Calculated properties

When a defect pair of a Nb-on-Zr substitution and a N-on-O substitution in m-ZrO2 (charge +1, spin 1/2, on the O site with 3 Zr at a mean 2.09 Å, about C1 symmetry, nucleus: Zr with 6 O at 2.03 to 2.27 Å and 1 N at 2.25 Å, 2.25 Å from the atom with the most spin) is calculated with PBEsol on HSE06 geometries (remark: not checked against measurements; this charge is never the stable one), the quadrupole coupling eQVzz/h of ⁹¹Zr is -26.2 MHz.